Calculated properties

We ran HSE06 on BaPb2Zr3O9 [C2] and found that its mean Pb–neighbor distance (5 nearest neighbors) is 2.600 Å and its mean Ba–neighbor distance (5 nearest neighbors) is 2.857 Å.
When Ba2SnPbRh2Ge4 [Amm2] is calculated with r2SCAN, the mean Pb–neighbor distance (5 nearest neighbors) is 2.913 Å.
When PbTi3O7 [P2_1/m] is calculated with r2SCAN, the mean Pb–neighbor distance (5 nearest neighbors) is 2.494 Å.
When SrPbTi6O14 [Pm] is calculated with r2SCAN, the mean Pb–neighbor distance (5 nearest neighbors) is 2.484 Å and the mean Sr–neighbor distance (5 nearest neighbors) is 2.534 Å.